When an O atom (bonded to 2 In and 1 Ga; 3.25 Å from the defect) at an O vacancy (charge +2; the missing O was bonded to 3 In; nearest metals In at 2.3 Å, In at 2.6 Å, Ga at 2.9 Å, In at 3.3 Å and Ga at 3.4 Å) in amorphous In-Ga-O with In:Ga = 2:1 is calculated with DFT-r2SCAN (remark: not checked against measurements; a learned potential made the glass; without the cell's charged background, about 0.2 eV higher per unit of positive charge; with the core hole its sign may differ), the initial-state O 1s binding-energy shift (relative to its element's mean in the defect-free film) is -0.39 eV and the initial-state O 1s binding-energy shift (relative to the same atom without the defect) is 0.02 eV.
When Hf(NEtMe)4 adsorbed on GaN(0001), with NH2 on three in four of the top Ga atoms and NH3 on the rest (molecular adsorption, coverage 0.95 nm⁻²) is calculated with HSE06-D3//r2SCAN+rVV10 (remark: not checked against measurements; the slab has an unscreened polarization field), the adsorption energy (negative if bound) is -0.98 eV.